Q: What does LDA give for the (11-20) facet of hexagonal ZrPtGe (space group P63mc, no. 186) (8.6 Å thick film) (remark: doubtful: it includes the strain energy of another functional's geometry)?
A: The γ_surf is 2.14 J/m^2.

Task: estimate the vdW-DF-C09 result for the (010) facet of orthorhombic SrAgAl2Si (space group Imm2, no. 44) (4.4 Å thick film) (remark: doubtful: it includes the strain energy of another functional's geometry).
Answer: γ_surf 1.18 J/m^2

Q: What does HISS give for the (010) surface of Ti2HgBr4 (space group C2/m) (8.6 Å film) (remark: doubtful: it includes the strain energy of another functional's geometry)?
A: The γ_surf is 0.15 J/m^2.

Q: What does r2SCAN give for the (010) facet of orthorhombic ordered In0.8Ga0.2P0.8Sb0.2 (space group Imm2, no. 44) (6.3 Å thick film)?
A: The γ_surf is 0.68 J/m^2.

Q: What does mBEEF give for the (110) facet of orthorhombic Mg3ZrAu2 (space group Pmc21, no. 26) (12.1 Å thick film) (remark: doubtful: it includes the strain energy of another functional's geometry)?
A: The γ_surf is 1.32 J/m^2.

Task: estimate the r2SCAN result for the (100) surface of Na2AgPO4 (space group I-42m) (9.6 Å film).
Answer: γ_surf 0.82 J/m^2

Task: estimate the GAM result for the (100) facet of monoclinic Rb5H3Cl2 (space group C2/m, no. 12) (6.2 Å thick film) (remark: doubtful: it includes the strain energy of another functional's geometry).
Answer: γ_surf 0.30 J/m^2

Task: estimate the r2SCAN result for the (100) facet of tetragonal Pt8Sn (space group I4/mmm, no. 139) (8.4 Å thick film).
Answer: γ_surf 2.01 J/m^2

Q: What does r2SCAN+SOC give for the (110) facet of cubic LiMoOsAl (space group F-43m, no. 216) (8.5 Å thick film)?
A: The γ_surf is 2.41 J/m^2.

Q: What does r2SCAN give for the (11-20) facet of rhombohedral Pb4SnS2Se3 (space group R-3m, no. 166) (6.4 Å thick film)?
A: The γ_surf is 0.53 J/m^2.

Q: What does HISS give for the (110) facet of tetragonal Fe3CoPt4 (space group P4/mmm, no. 123) (7.6 Å thick film) (remark: doubtful: it includes the strain energy of another functional's geometry)?
A: The γ_surf is 1.86 J/m^2.

Task: estimate the HISS+SOC result for the (100) facet of orthorhombic copper indium telluride (space group Pmn21, no. 31) (8.8 Å thick film) (remark: doubtful: it includes the strain energy of another functional's geometry).
Answer: γ_surf 0.28 J/m^2

Task: estimate the r2SCAN result for the (101) facet of tetragonal TiCuSn4 (space group P4/mcc, no. 124) (8.4 Å thick film).
Answer: γ_surf 0.59 J/m^2

Q: What does r2SCAN+D3(BJ) give for the (001) facet of orthorhombic TaIrSi (space group Pnma, no. 62) (14.5 Å thick film)?
A: The γ_surf is 3.60 J/m^2.

Task: estimate the PBEsol result for the (010) surface of SrVO3 (space group P21/m) (5.9 Å film).
Answer: γ_surf 0.69 J/m^2

Q: What does r2SCAN give for the (001) facet of monoclinic CrPd2Au6 (space group C2/m, no. 12) (6.1 Å thick film) (remark: not the ground state)?
A: The γ_surf is 1.26 J/m^2.